reaction Ru(cod)(CO)3* + O* → Ru(cod)(CO)2* + CO2* on Ru(0001) precovered with 7.5 O per nm², 1.59 nm² cell, cod: 1,5-cyclooctadiene; r2SCAN+rVV10//rev-vdW-DF2 (remark: the same calculation in rev-vdW-DF2 missed its lab check on clean surfaces' barriers; a ligand is bound by another atom than usual; the barrier may be too low, as DFT didn't follow the whole path; DFT didn't follow the whole path); activation barrier from the separately adsorbed reactants 1.94 eV
gaseous InMeF2, name: difluoro(methyl)indium; binary-encounter-Bethe (BEB) theory on G0W0 levels//ωB97X-D3(BJ) (remark: not checked against measurements); electron-impact ionization rate coefficient (Maxwellian electrons, kT = 2 eV) 7e-17 m³/s; electron-impact ionization rate coefficient (Maxwellian electrons, kT = 3 eV) 8.6e-16 m³/s; electron-impact ionization rate coefficient (Maxwellian electrons, kT = 5 eV) 7.5e-15 m³/s; electron-impact ionization rate coefficient (Maxwellian electrons, kT = 10 eV) 4.9e-14 m³/s
monolayer MoS2 containing F_S substitutional defects at 8.6 nm⁻², recoil ejection of MoF from the surface, kick along the outward normal to the group MoF as a whole with ligands that it shared with its neighbours, which has 3 Mo-S, 2 Mo-F and 2 F-Mo bonds to the surface and whose Mo lies 1.90 Å below the highest atom, 1.40 nm² cell at 0 K; HSE06 on r2SCAN geometries (remark: not checked against measurements); frozen-atom removal energy (to take neutral MoF far away with every atom frozen) 8.93 eV
HCOOH adsorbed on Mo(321) already carrying 7.2 Cl adatoms per square nanometre, 1.11 nm² cell; optB88-vdW//rev-vdW-DF2 (remark: the same calculation in rev-vdW-DF2 missed its lab check on clean surfaces; the layer rearranges into a higher form than its reference, and a lower one may exist); adsorption energy (negative if bound) -1.01 eV; change in adsorption energy from the clean surface (positive if weaker) 0.75 eV
hydrolytic cleavage of Si-O in Si(OH)F2-OH facilitated by H3PO4, in water, 3 further explicit waters, etchant at 1 mol/L, associative path; LC-ωPBE-D3(BJ)/SMD//B3LYP-D4 (remark: this method missed its lab check; in ωB97M-V/SMD it lies below a neighboring minimum, so is no barrier from that side); Gibbs energy of the third transition state relative to the separated reactants (H transfer, 25 °C) 20.4 kJ/mol
β-silicon nitride (#176), vanadium replacing silicon, charge +1, no free-carrier scattering, 1e20 defects/cm³; HSE06 (partly with r2SCAN force constants) + T-matrix and Boltzmann transport (remark: the same calculation in r2SCAN missed its lab check on dopants that give free carriers; the defect's scattering is probably a little low; this method makes the pure crystal's conductivity far too high); mean phonon-defect scattering rate (2 THz) 0.40 ns⁻¹; mean phonon-defect scattering rate (3 THz) 4.3 ns⁻¹; mean phonon-defect scattering rate (4 THz) 9.0 ns⁻¹; mean phonon-defect scattering rate (6 THz) 80 ns⁻¹; mean phonon-defect scattering rate (8 THz) 87 ns⁻¹; mean phonon-defect scattering rate (12 THz) 69 ns⁻¹
gas-phase ligand exchange Al(CH3CH(CH3)O)(CH3)2 + Ga(CH3)3 → Al(CH3)3 + Ga(CH3CH(CH3)O)(CH3)2; ωB97M-V//ωB97X-D3(BJ) (remark: not checked against measurements); reaction enthalpy at 298 K 57.3 kJ/mol; Gibbs energy of reaction at 100 °C and 1 bar 60.4 kJ/mol; Gibbs energy of reaction at 200 °C and 1 bar 61.0 kJ/mol; Gibbs energy of reaction at 300 °C and 1 bar 61.6 kJ/mol; Gibbs energy of reaction at 400 °C and 1 bar 62.2 kJ/mol
amorphous In-Ga-Zn oxide (In:Ga:Zn = 3:2:1), O atom (bonded to 2 In and 2 Ga; 3.11 Å from the defect) at an O vacancy (charge +2; the missing O was bonded to 1 In, 2 Ga and 1 Zn; nearest metals Zn at 2.4 Å, Ga at 2.5 Å, In at 2.8 Å, Ga at 2.9 Å and Ga at 3.5 Å); LAK on r2SCAN geometries (remark: such values missed their lab check; a learned potential made the glass); quadrupole coupling C_Q of ¹⁷O 2.87 MHz
amorphous In-Ga-Zn-O (In:Ga:Zn = 3:1:2), O atom (bonded to 1 In, 1 Ga and 2 Zn; 2.60 Å from the defect) at interstitial H (charge +1; as a hydroxyl; nearest metals In at 2.4 Å, In at 2.4 Å, Ga at 2.4 Å, Zn at 2.6 Å and Zn at 3.2 Å); r²SCAN (remark: such values missed their lab check; a learned potential made the glass); quadrupole coupling C_Q of ¹⁷O -4.33 MHz; field-gradient asymmetry η 0.42
Si0.5Ge0.5(001)/SiO2 interface with Si0.5Ge0.5 pseudomorphically strained to Si, Si dangling bond (backed by two Si and one Ge, a centre of the Pb family) near the interface, 0.9 Å into the Si0.5Ge0.5 from interface 1, total charge 0, reaction: Si-H → bare Si + H on a nearby anion; RPBE + transition-state theory with a kT/h prefactor (remark: one path at one site in one model; the same calculation in HSE06 missed its lab check); log10 of the zero-point-corrected forward rate per second (at 125 °C) -9.0; log10 of the zero-point-corrected forward rate per second (at 400 °C) 0.2
substitutional Cl at the Ni site of the Si-terminated NiSi2(111)/N-terminated TiN(111) coincident-site heterointerface, one solute atom per 0.88 nm², matched at 7:12 surface cells, rotated by 10.9°, TiN strained by -2.8% and -2.8%; RPBE (remark: the same calculation in r2SCAN missed its lab check; an idealized interface, with no sites tried inside the TiN; the fracture surfaces are metastable; the conductor would break within itself first); Rice-Wang change in the work of separation per solute atom (negative if embrittling) (solute on the NiSi2 fracture surface) -2.46 eV
oxidation of the Ge–Si bond in the SiGe cluster model GeH2(OH)-SiH3 by ClO⁻ in water, 3 further explicit waters, etchant at 1 mol/L, multistep oxidation; r2SCAN-D4/SMD//B3LYP-D4 (remark: this method missed its lab check); Gibbs energy of the reactant complex relative to the separated reactants (25 °C) 16.6 kJ/mol; Gibbs energy of the intermediate relative to the separated reactants (adduct, 25 °C) 28.7 kJ/mol; Gibbs energy of the second transition state relative to the separated reactants (Si-O forms, Ge-Si breaks and O-Cl breaks, 25 °C) 43.8 kJ/mol; Gibbs energy of the product complex relative to the separated reactants (25 °C) -405.7 kJ/mol
amorphous In-Zn oxide (In:Zn = 1:2), O atom (bonded to 2 In and 2 Zn at 1.95 to 2.28 Å), defect-free, quenched sample 7; r²SCAN (remark: such values missed their lab check; a learned potential made the glass; the sign means little, as η is near 1); quadrupole coupling C_Q of ¹⁷O -3.01 MHz; field-gradient asymmetry η 0.91
AlEt3 adsorbed on bare In0.5Ga0.5As(110), coverage 0.69 per nm², intact; HSE06-D3//r2SCAN+rVV10 (remark: the same calculation in r2SCAN+rVV10 missed its lab check; the alloy is an ordered stand-in; counts from the monomer, though the vapour can be largely dimers); adsorption energy (negative if bound) -1.80 eV
bond-breaking step that turns adsorbed CH3CCH into adsorbed CH3CC plus hydrogen adatom on Co/Si-terminated CoSi2(110); rev-vdW-DF2 (remark: this method missed its lab check); activation barrier from the adsorbed reactant 1.73 eV; energy of the transition state relative to the gas-phase reactant -0.79 eV
magnesium aluminate spinel, selenium replacing oxygen; DD-RSH-CAM (remark: a charge may not be stable); zero phonon line (electron capture at charge +1) 5.84 eV; relaxation energy (electron capture at charge +1) 1.30 eV; mean phonon energy (electron capture at charge +1) 76 meV; lower bound on the Huang Rhys factor (electron capture at charge +1) 17.2; classical barrier to nonradiative capture (electron capture at charge +1) 3.97 eV; emission peak if radiative (electron capture at charge +1) 4.54 eV